Simulation summary

[PET-OMAD-S (machine-learned potential)] Na8MgIn3Pb4 (P-6m2): bulk modulus = 20 GPa
[MACE-MPA-0 (machine-learned potential)] MgHg3S3O (P3m1): bulk modulus = 55 GPa
[Stillinger-Weber (force field)] CdZn₄Se₃Te₂ (R3m): bulk modulus = 67 GPa
[PET-OMat-S (machine-learned potential)] CoCu (C2/m): bulk modulus = 169 GPa
[LDA] Se (C2) (remark: doubtful: it relaxed to a cell whose proportions differ from the given one's by over 8%): bulk modulus = 39 GPa [measured: Se (phase not stated): bulk modulus 9.1 GPa (298 K, isothermal)]
[PET-MAD-S 1.6 (machine-learned potential)] Hg₃Zn₃TeSe₅ (P31m): bulk modulus = 50 GPa
[PET-OMat-S (machine-learned potential)] RuNiAgAl₂ (I4mm): bulk modulus = 142 GPa
[PBEsol] SnPbTe₂ (P4/mmm): bulk modulus = 48 GPa
[PET-MAD-S 1.6+D3(BJ) (machine-learned potential)] Ga5AlN4P2 (Cm): bulk modulus = 143 GPa
[EAM (force field)] FeCoTi₂ (Fm-3m): bulk modulus = 137 GPa
[PET-OMat-S+D3(BJ) (machine-learned potential)] Sc₂InN₃ (I4/mmm): bulk modulus = 189 GPa
[PET-OMAD-S (machine-learned potential)] RuMo2IrSi8 (Cmmm): bulk modulus = 164 GPa